With GAM, we obtain for barium iron tantalate [P4/mmm, no. 123] (-0.8% biaxial strain in the (001) plane) (remark: not the ground state) a density of states within about 0.2 eV of the Fermi level of 0.186 states/eV per atom, a spin polarisation near the Fermi level of -71.93 %, a largest spin moment on one atom of 3.819 μB, an energy relative to the unstrained cell of 1.564 meV/atom and a mean in-plane stress, positive in tension of -2.094 GPa.
Calculations on FeV6W [Amm2, no. 38] (-0.5% biaxial strain in the (001) plane) with r²SCAN+rVV10 yield a volume of 13 Å³/atom.
Calculations on Hf4Mo3 [R-3m] with DFT (PBEsol) (remark: without LO-TO splitting) yield a highest zone-center phonon of 180 cm-1.
With MACE-MPA-0 (machine-learned potential), we obtain for GaInO6Sc2 [R3, no. 146] (-0.75% uniaxial strain along [11-20]) an energy relative to the unstrained cell of 0.402 meV/atom and a uniaxial stress, positive in tension of -1.452 GPa.
Calculations on Ga2Si2O7 [C2/m] with DFT (PBEsol) yield a hole mass (harmonic mean over directions) of 1.560 m_e.
With DFT (PBEsol), we obtain for AlMo5Ti [Fmm2, no. 42] (at 6 GPa) a volume of 15 Å³/atom.
Calculations on ordered GaSe0.5S0.5 [R3m, no. 160] (-1% biaxial strain in the (0001) plane) with r²SCAN+D3(BJ) yield an electron effective mass of 0.40 m_e.
Calculations on F2MnSn2Te2 [P-4m2, no. 115] with r2SCAN meta-GGA yield a computed band gap of 0.7 eV.
Calculations on PdZn [Pmmn, no. 59] with r²SCAN+rVV10 yield a computed band gap of 0.0 eV.
With DFT (PBEsol), we obtain for AlGa3N2P2 [Pm, no. 6] a volume of 15 Å³/atom.
With DFT (PBEsol), we obtain for CrGa [Pm-3m, no. 221] (+1.6% uniaxial strain along [111], other dimensions held) a density of states within about 0.4 eV of the Fermi level of 0.877 states/eV per atom, a largest spin moment on one atom of 2.644 μB, an energy relative to the unstrained cell of 1.855 meV/atom and a uniaxial stress, positive in tension of 3.079 GPa.
With r²SCAN+rVV10, we obtain for C2SiTa [Pmm2, no. 25] a density of states within about 0.2 eV of the Fermi level of 0.297 states/eV per atom.
Calculations on CaPbTe2 [P4/mmm, no. 123] with WC yield a formation energy of -1.0 eV/atom.
Calculations on Hg2MgPd5 [I4/mmm, no. 139] with r2SCAN meta-GGA yield a volume of 16 Å³/atom.
With PET-OMat-S (machine-learned potential), we obtain for ZnBe4SeTe4 [Imm2] a lowest optical phonon at the zone centre (negative if imaginary) of 53.06 cm⁻¹.
Calculations on ordered Sc0.5In0.5N [R-3m, no. 166] with HSE06 hybrid DFT yield a computed band gap of 3.1 eV.